formula	symmetry	system	functional	DOS near E_F (about ±0.4 eV) [states/eV per atom]
Cu4Zn	I4/m	Au substituting for Zn, 25% Au	DFT (PBE)	0.292
trigonal TaMoN2	P-3m1	neutral Mo vacancy, 36-atom cell	LAK	0.306
TaSnS3Se	Pm	Ga substituting for Sn, 1 in 4	r²SCAN+D3(BJ)	0.289
TiTaAlC	P63mc	-	DFT (PBE)	0.351
monoclinic NbSiC2	Cm	-	DFT (PBEsol)	0.347
YB6	Pm-3m	-	DFT (PBEsol)	0.121
hexagonal ThCoPb	P-62m	-	DFT (PBEsol)	0.528
orthorhombic W2MoCrC4	Pmm2	substitutional Re on the W site (site 1 of 2), 12.5% Re	DFT (PBEsol)	0.215